{"formula": "bare ruthenium(0001)", "case": "reaction RuO4 → RuO3* + O*, surface cell area 1.01 nm²", "xc": "optB88-vdW//r2SCAN+rVV10", "remark": "r2SCAN+rVV10 missed its lab check on barriers; a higher saddle may lie on the way; other bonds change too; the path was followed in a higher electronic state", "transition-state energy (relative to the separated reactants) [eV]": -4.56, "largest barrier from a minimum on the path itself [eV]": 0.00}
{"formula": "amorphous Si3N4 with 4.3 NH2 and 4.3 NH per nm²", "case": "reaction [C5H9O2]* + HfCl4 → Cl* + [C5H9O2]HfCl3 at a full inhibitor layer of pivalic acid (bound by tBuCOOH + NH2* → C5H9O2* + NH3; 3.4 per nm²), less one molecule per cell,, 1.16 nm² cell", "xc": "rev-vdW-DF2//r2SCAN+rVV10", "remark": "not checked against measurements; an unconfirmed saddle; its edge-sharing tetrahedra may be unusually reactive; one patch of a glass that a learned potential made; the slab has a lower form", "transition-state energy (relative to the separated reactants) [eV]": 0.73, "activation barrier (from the adsorbed state) [eV]": 1.77}
{"formula": "bare molybdenum(110)", "case": "reaction MoO2Cl2 → MoOCl2* + O* at a full inhibitor layer of methanethiol (bound by MeSH → CH3S* + ½ H2; 7.8 per nm²), surface cell area 1.54 nm²", "xc": "rev-vdW-DF2//r2SCAN+rVV10", "remark": "not checked against measurements; the top may be a constrained point on the way into the layer", "transition-state energy (relative to the separated reactants) [eV]": -0.12, "shift of the transition-state energy by the inhibitor (inhibited less uninhibited surface, each at its best site) [eV]": 4.53}
{"formula": "a-SiO2 slab with 4.1 surface OH per nm²", "case": "reaction O-[C3H9Si]* + Mo(NtBu)2(NMe2)2 → O-Mo(NtBu)2(NMe2)* + [C3H9Si]NMe2 (Mo(NtBu)2(NMe2)2 = bis(tert-butylimido)bis(dimethylamido)molybdenum) at a full inhibitor layer of (dimethylamino)trimethylsilane (bound by SiMe3(NMe2) + H* → SiC3H9* + C2H7N; 2.8 per nm²), less one molecule per cell,, surface cell area 1.45 nm²", "xc": "optB88-vdW//r2SCAN+rVV10", "remark": "not checked against measurements; an unconfirmed saddle; one patch of a glass that a learned potential made; the slab has a lower form", "transition-state energy (relative to the separated reactants) [eV]": 1.19, "activation barrier (from the adsorbed state) [eV]": 2.24}